## monoclinic Sb₇O₅F₁₁ (C2)
r2SCAN results
remark: doubtful
hole mass (harmonic mean over directions): 3.491 m_e

## C14H12Cl6Si2 (P-1), +0.5% biaxial strain in the (001) plane
rVV10 results
remark: doubtful
hole mass (harmonic mean over directions): 6.128 m_e

## HfSn4Se10 (P-3m1), +0.5% biaxial strain in the (0001) plane
r2SCAN+D3(BJ) results
hole mass (harmonic mean over directions): 0.812 m_e
energy relative to the unstrained cell: 0.507 meV/atom
mean in-plane stress, positive in tension: 0.660 GPa

## trigonal CsRbCdFeH₆ (P3m1)
HSE06 results
remark: doubtful
hole mass (harmonic mean over directions): 8.975 m_e